First-principles data

| crystal | system | method | largest C–Ru–H bond angle [deg] | narrowest C–Ru–N angle [deg] | largest C–Ru–N bond angle [deg] | narrowest H–Ru–N angle [deg] | largest H–Ru–N bond angle [deg] | N–Ru–N angle [deg] |
|---|---|---|---|---|---|---|---|---|
| gaseous RuH(iPr-amd)(CO)2⁻ | doublet, anion of: dicarbonyl(N,N'-diisopropylacetamidinato)hydridoruthenium | ωB97X-D3(BJ) | 88 | 105 | 156 | 100 | 158 | 60 |